First-principles data

Compound; Case; Method; Remark; Result
a Si dangling bond (backed by three C) with added Cl near the interface of SiO2 on the polar faces of 4H-SiC (model 2); 0.8 Å into the 4H-SiC from interface 1, the Si face, (0001), of 4H-SiC against SiO2; HISS; "one site in one model; the site was built around H, so may be tight; a lower structure may be missing; not checked against measurements"; "binding energy (positive if bound) relative to a free Cl atom (charge 0 before and after) 2.68 eV; binding energy (positive if bound) relative to a free Cl atom (Fermi level at the VBM of 4H-SiC) 0.61 eV; binding energy (positive if bound) relative to a free Cl atom (Fermi level at mid-gap of 4H-SiC) 2.45 eV; binding energy (positive if bound) relative to a free Cl atom (Fermi level at the CBM of 4H-SiC) 2.44 eV"
an In dangling bond (backed by two P and one O) with added Cl near the interface of Al2O3 on In-terminated InP(001); 0.4 Å into the InP from interface 1, the upper cation-terminated (001) face of InP against Al2O3; r²SCAN; "one site in one model; the site was built around H, so may be tight; a lower structure may be missing; the passivant also bonds to other atoms; not checked against measurements"; "binding energy (positive if bound) relative to a free Cl atom (charge 0 before and after) 4.12 eV; binding energy (positive if bound) relative to a free Cl atom (Fermi level at the CBM of InP) 4.12 eV"
near-interface Ge2O≡Ge• center with added Cl in Al2O3/Ge(001); distance from interface 2 0.2 Å, within Ge, underside (001) face adjoining Al2O3; r²SCAN; "one site in one model; the site was built around H, so may be tight; a lower structure may be missing; not checked against measurements"; "binding energy (positive if bound) relative to a free Cl atom (charge 0 before and after) 2.05 eV; binding energy (positive if bound) relative to a free Cl atom (charge -1 before and after) 1.41 eV; binding energy (positive if bound) relative to a free Cl atom (Fermi level at the VBM of Ge) 1.99 eV; binding energy (positive if bound) relative to a free Cl atom (Fermi level at mid-gap of Ge) 1.86 eV; binding energy (positive if bound) relative to a free Cl atom (Fermi level at the CBM of Ge) 1.73 eV"
missing O atom with Cl added, near the boundary of amorphous La2O3 on amorphous SiO2; 0.5 Å deep in a-La2O3, measured from interface 1; HISS; "one site in one model; a nearby site is lower; a lower state of another sort isn't counted; a lower structure may be missing; not checked against measurements"; binding energy (positive if bound) relative to a free Cl atom (Fermi level at the VBM of amorphous La2O3) 2.38 eV
undercoordinated Si site (three C neighbors, one dangling bond) to which Cl has been added near the boundary between Al2O3 and 4H-SiC(0001); in the 4H-SiC, 0.9 Å away from interface 1 with Al2O3, Si face (0001); r²SCAN; "one site in one model; the site was built around H, so may be tight; a lower structure may be missing; not checked against measurements"; "binding energy (positive if bound) relative to a free Cl atom (charge 0 before and after) 2.77 eV; binding energy (positive if bound) relative to a free Cl atom (Fermi level at the VBM of 4H-SiC) 1.63 eV; binding energy (positive if bound) relative to a free Cl atom (Fermi level at mid-gap of 4H-SiC) 2.77 eV; binding energy (positive if bound) relative to a free Cl atom (Fermi level at the CBM of 4H-SiC) 2.29 eV"
a Ge dangling bond (backed by three O) with added Cl near the interface of GeO2 on Ge(001); 3.6 Å into the amorphous GeO2 from interface 2; HSE06; "one site in one model; the site was built around H, so may be tight; a lower structure may be missing; not checked against measurements"; "binding energy (positive if bound) relative to a free Cl atom (Fermi level at the VBM of Ge) 3.33 eV; binding energy (positive if bound) relative to a free Cl atom (Fermi level at the CBM of Ge) 3.31 eV"